the aqueous cleavage of the Ge-Ge bond of GeH-Ge at a corner of a ten-atom cage cut from germanium and capped with H, as on a (111) face (a cluster model of germanium) by HF2⁻, 3 further explicit waters, etchant at 1 mol/L, direct path with no adduct
functional: PBE0-D3(BJ)/SMD//B3LYP-D4
remark: this method missed its lab check; no saddle was found, so a constrained structure stands in for it
G(TS1) − G(separated reactants), Ge-F forms, Ge-Ge breaks, 2 H transfers, 25 °C: 160.9 kJ/mol

aqueous Si-O scission with H3PO4 as the etching species (SiF3-OSi(OH)3 cluster for SiO2), associative pathway, 6 additional explicit waters, etchant concentration 1 mol/L
functional: r2SCAN-D4/SMD//B3LYP-D4
remark: this method missed its lab check; no saddle was found, so a constrained structure stands in for it
G(TS1) − G(separated reactants) for Si–O formation at 25 °C: 20.5 kJ/mol

Ga–O bond cleavage in Ga(OH)2(H2O)-OGa(OH)2(H2O) (Ga2O3 cluster model) by HO2⁻ in aqueous solution with the anion's O–O bond left intact, 1 M etchant, 3 more waters treated explicitly, bond from the metal to the incoming group forms first
functional: PBE0-D3(BJ)/SMD//B3LYP-D4
remark: this method missed its lab check; includes the metal's uptake of water; the metal may hold too few waters; forms with a further bridge, which can be much lower, were left out
Gibbs free energy of the first transition state (Ga-O bond formation and H transfer) relative to the separated reactants at 25 °C: -9.0 kJ/mol
intermediate free energy referenced to the free reactants (bond not yet broken, entering group other than water bonded to the metal, 25 °C): -54.6 kJ/mol
ΔG_TS2 relative to the free reactants (Ga-O breaking, T = 25 °C): -15.6 kJ/mol

Ge–Ge bond scission in GeH(GeH3)2-GeH3 (Ge cluster model) by aqueous OH⁻ in the presence of N(CH3)4⁺, microsolvated by 3 additional H2O, c(preassociated etchant) = 1 mol/L, direct path without an adduct
functional: ωB97M-V/SMD//B3LYP-D4
remark: this method missed its lab check; no saddle was found, so a constrained structure stands in for it
relative Gibbs free energy of TS1 (Ge-O bond making, Ge-Ge bond breaking, 25 °C, separated reactants = 0): 83.2 kJ/mol

reaction of HF and H3O⁺ with GeH(OH)2-GeH3 in water breaking the Ge-Ge bond (cluster model of Ge), 3 more waters included explicitly, 1 mol dm⁻³ etchant with its components already associated, proceeds associatively
functional: LC-ωPBE-D3(BJ)/SMD//B3LYP-D4
remark: this method missed its lab check; in ωB97M-V/SMD it lies below a neighboring minimum, so is no barrier from that side
free energy of activation from the separated reactants to the first transition state at 25 °C (Ge–F bond formation with 2 hydrogen transfers): 68.5 kJ/mol

the aqueous cleavage of the Hf-O bond of HfF3-OHf(OH)3 (a cluster model of HfO2) by HF with H3O⁺, 3 further explicit waters, etchant at 1 mol/L, its parts already together, a path on which the metal first binds the new group
functional: LC-ωPBE-D3(BJ)/SMD//B3LYP-D4
remark: this method missed its lab check; includes the metal's uptake of water; the metal may hold too few waters; forms with a further bridge, which can be much lower, were left out
G(TS1) − G(separated reactants) for Hf–F formation at 25 °C: -122.3 kJ/mol
intermediate free energy referenced to the free reactants (bond not yet broken, entering group other than water bonded to the metal, 25 °C): -196.5 kJ/mol
ΔG_TS2 relative to the free reactants (Hf-O breaking, T = 25 °C): -148.4 kJ/mol
ΔGPC relative to isolated reactants (T = 25 °C): -188.8 kJ/mol

the aqueous cleavage of the Si-Si bond of SiF3-Si(GeH3)3 (a cluster model of SiGe) by OH⁻, 3 further explicit waters, etchant at 1 mol/L, associative path
functional: PBE0-D3(BJ)/SMD//B3LYP-D4
remark: this method missed its lab check
free energy of activation from the separated reactants to the first transition state at 25 °C (Si–O bond formation with 2 hydrogen transfers): 44.0 kJ/mol
Gibbs free energy of the first intermediate (adduct) relative to the separated reactants at 25 °C: -61.8 kJ/mol
Gibbs energy at 25 °C of the second transition state, where the silicon–oxygen bond forms, referenced to infinitely separated reactants: -18.7 kJ/mol
Gibbs free energy of the second intermediate (adduct) relative to the separated reactants at 25 °C: -23.8 kJ/mol
Gibbs energy of the third transition state relative to the separated reactants, Si-Si breaks, 25 °C: -4.6 kJ/mol
Gibbs free energy of intermediate 3 (bond cleaved, new group on the central atom) relative to the separated reactants at 25 °C: -32.3 kJ/mol

aqueous Sn-O scission with H2SO4 as the etching species (Sn(OH)3-OSn(OH)3 cluster for SnO2), microsolvated by 3 additional H2O, c(preassociated etchant) = 1 mol/L, entering ligand first adds to the metal center
functional: ωB97M-V/C-PCM//B3LYP-D4
remark: this method missed its lab check; includes the metal's uptake of water; the metal may hold too few waters; forms with a further bridge, which can be much lower, were left out
G(TS1) − G(separated reactants) for Sn–O formation at 25 °C: -93.2 kJ/mol
ΔGPC relative to isolated reactants (T = 25 °C): -112.0 kJ/mol

wet-etch step in which F⁻, with NH4⁺ present, breaks the Si-Si bond of Si(OH)F-Si on an edge of a ten-atom silicon cluster terminated by H (cluster model of the (100) Si face), in aqueous solution, 3 more waters included explicitly, 1 mol dm⁻³ etchant with its components already associated, proceeds associatively
functional: PBE0-D3(BJ)/SMD//B3LYP-D4
remark: this method missed its lab check; in ωB97M-V/SMD it lies below a neighboring minimum, so is no barrier from that side
G(TS1) − G(separated reactants) for Si–F formation at 25 °C: 26.1 kJ/mol

aqueous SiF3-OSi(NH2)3 + H3PO4 reaction (Si–O cleavage, silicon oxynitride cluster model), associative pathway, 3 additional explicit waters, etchant concentration 1 mol/L
functional: LC-ωPBE-D3(BJ)/SMD//B3LYP-D4
remark: this method missed its lab check; no saddle was found, so a constrained structure stands in for it
G(TS1) − G(separated reactants) for Si–O formation at 25 °C: 0.5 kJ/mol

the aqueous cleavage of the Si-H bond of SiH(OH)2-H by water, 3 further explicit waters, in pure water, associative path
functional: DLPNO-CCSD(T)/CBS//B3LYP-D4 plus ωB97M-V/SMD solvation
remark: this method missed its lab check; in ωB97M-V/SMD it lies below a neighboring minimum, so is no barrier from that side
Gibbs free energy of the first transition state (Si-O bond formation and H transfer) relative to the separated reactants at 25 °C: 83.3 kJ/mol

aqueous cleavage of the Ge-Ge bond of Ge(OH)2-Ge on an edge of a ten-atom cage cut from germanium and capped with H, as on a (100) face (a cluster model of germanium) by water, direct mechanism in pure water, no adduct, 3 extra explicit H2O
functional: ωB97M-V/SMD//B3LYP-D4
remark: this method missed its lab check; no saddle was found, so a constrained structure stands in for it
relative Gibbs free energy of TS1 (Ge-O bond making, Ge-Ge bond breaking, 25 °C, separated reactants = 0): 129.7 kJ/mol

the aqueous cleavage of the Si-N bond of Si(NHSiH3)2(OH)-NHSiH3 (a cluster model of silicon nitride) by F⁻ with NH4⁺, 3 further explicit waters, etchant at 1 mol/L, its parts already together, associative path
functional: LC-ωPBE-D3(BJ)/SMD//B3LYP-D4
remark: this method missed its lab check
G(TS1) − G(separated reactants) for Si–F formation at 25 °C: 50.1 kJ/mol
Gibbs free energy of the first intermediate (adduct) relative to the separated reactants at 25 °C: 35.4 kJ/mol
ΔG of TS2 vs. separated reactants (H transfer, 25 °C): 48.7 kJ/mol
Gibbs free energy of the second intermediate (adduct) relative to the separated reactants at 25 °C: 30.2 kJ/mol
ΔG(separated reactants → Si-N cleavage TS3) at 25 °C: 36.6 kJ/mol

NH3-assisted aqueous-phase reaction GeH(GeH3)(OH)-GeH3 + H2O (Ge–Ge cleavage, Ge cluster model), associative pathway, 3 additional explicit waters, etchant concentration 1 mol/L
functional: r2SCAN-D4/SMD//B3LYP-D4
remark: this method missed its lab check; in ωB97M-V/SMD it lies below a neighboring minimum, so is no barrier from that side
Gibbs free energy of the first transition state (Ge-O bond formation and H transfer) relative to the separated reactants at 25 °C: 42.7 kJ/mol

aqueous-phase HF attack cleaving the B–O linkage of a B(OH)2-OSi(OH)3 cluster representing borosilicate glass, no added explicit waters, c(etchant) = 1 mol dm⁻³, via an associative pathway
functional: LC-ωPBE-D3(BJ)/SMD//B3LYP-D4
remark: this method missed its lab check; in ωB97M-V/SMD it lies below a neighboring minimum, so is no barrier from that side
Gibbs free energy of the first transition state (B-F bond formation and H transfer) relative to the separated reactants at 25 °C: 65.9 kJ/mol

the aqueous cleavage of the Si-C bond of SiF3-C6H5 (a cluster model of a low-k film, as made or after a plasma) by F⁻, 3 further explicit waters, etchant at 1 mol/L, associative path
functional: ωB97M-V/SMD//B3LYP-D4
remark: this method missed its lab check; no saddle was found, so a constrained structure stands in for it
G(TS1) − G(separated reactants) for Si–F formation at 25 °C: 31.2 kJ/mol